First-principles data

Ni7Si (space group Fm-3m), (331) surface
functional: r²SCAN
surface energy: 2.4 J/m2

Gd(CN$_2$)F (space group Cmcm, #63)
functional: r²SCAN
E$_{form}$: -1.8 eV atom⁻¹